{"formula": "HfNbB2", "sg": "Amm2", "xc": "DFT-r2SCAN", "average Bader volume of Hf [Å3]": 12.7, "average Bader volume of Nb [Å3]": 14.4, "average Bader volume of B [Å3]": 10.7}
{"formula": "V5Cr4Ni", "sg": "P4/mmm", "xc": "DFT-r2SCAN", "bulk modulus K [GPa]": 145}
{"formula": "C8H6N4O8", "sg": "P21/c", "xc": "r2SCAN+rVV10 shifted to the HSE06 gap", "direct absorption onset at α = 1 μm⁻¹ [eV]": 4.86, "calculated absorption onset relative to the band gap [eV]": 0.02, "direct absorption onset at α = 10 μm⁻¹ [eV]": 4.94, "α_dir(589 nm) [per μm]": 0.00, "theoretical maximum power conversion efficiency of a 0.5 μm thick solar cell from direct absorption [%]": 0.0}
{"formula": "Ag4AuZn", "sg": "Amm2", "xc": "DFT-r2SCAN", "Ag 4d orbital occupancy per atom": 9.9, "Ag 4d-band center vs. E_F (occupied states) [eV]": -4.88, "Au 5d orbital occupancy per atom": 9.8, "Au 5d-band center vs. E_F (occupied states) [eV]": -4.34, "Zn 3d orbital occupancy per atom": 10, "Zn 3d-band center vs. E_F (occupied states) [eV]": -7.66}